DFT results

In experiments on unstrained SrTiO3 (cubic perovskite, Pm-3m), the smallest direct gap is 3.75 eV.
Task: estimate the PBE result for SrTiO3 in No. 38 (uniaxial [001] strain of -1.5%).
Answer: calculated direct band gap 2.420 eV

Task: estimate the LAK result for MoFe2B4 in No. 71 (uniaxial [001] strain of +0.75%) (remark: doubtful: the cells may be in different spin or electronic states, so their differences needn't come from the stated change).
Answer: N(E) within ~0.2 eV of EF 0.471 states/eV per atom, spin polarization near the Fermi level -25.12 % and maximum atom-resolved spin moment 2.055 μ_B

Task: estimate the PBEsol result for NiAs-type NiBi in P63/mmc (-1.6% biaxial strain in the (11-20) plane).
Answer: strain perpendicular to the (11-20) plane 1.753 %

Task: estimate the GFN1-xTB (tight binding) result for ordered Si0.5Sn0.5 in No. 69 (-2.4% isotropic strain within the (010) plane) (remark: doubtful: it relaxed to a cell whose proportions differ from the given one's by over 8%; without LO-TO splitting).
Answer: maximum zone-center phonon frequency (no LO-TO splitting) 517 cm⁻¹

Task: estimate the LAK result for CoNi2Al3 in P2/m (remark: doubtful: it includes the strain energy of another functional's geometry).
Answer: relative energy vs. P21/m ordering 3.987 meV atom⁻¹

Task: estimate the PBE result for NaLaRu2O6 in No. 38 (+2% isotropic strain within the (001) plane).
Answer: length of lattice vector a 7.553 angstrom, cell length b 3.296 angstrom, length of lattice vector c 9.798 angstrom, calculated density 6.263 g/cm^3, mean nearest-neighbour (NN) spacing 2.102 angstrom and shortest O nearest-neighbour distance 1.884 angstrom

Task: estimate the PBE+U result for KBe3CoF9 in No. 188.
Answer: magnetic moment 0.21 μB per atom

Q: What does LDA give for ZrSnS4 in No. 164?
A: The calculated energy band gap is 0.60 eV.